When tetragonal MgMn₅As₄ (P-4m2) is calculated with r²SCAN, the formation energy is -0.48 eV per atom.